First-principles data

ordered Ga0.25Al0.75N [P-43m, No. 215], under biaxial strain of +2% in the (001) plane; DFT (r2SCAN); E_strain: 6.951 meV per atom; direction-averaged in-plane stress σ_ip (positive for tension): 5.399 GPa
wolframite-type MgWO4 [P2/c], -0.8% biaxial strain in the (100) plane; PET-OMat-S+D3(BJ) (machine-learned potential); E_strain: 1.080 meV per atom; direction-averaged in-plane stress σ_ip (positive for tension): -1.954 GPa
Ba2CaS6W [I4/m, No. 87], under biaxial strain of +3% in the (100) plane; vdW-DF2; E_strain: 12.30 meV per atom; direction-averaged in-plane stress σ_ip (positive for tension): 2.358 GPa
Al2GaN4Y [C2/m, No. 12], uniaxially strained by -1% along [100]; PET-MAD-S 1.6 (machine-learned potential); E_strain: 1.281 meV per atom; σ_uniaxial (tensile > 0): -4.024 GPa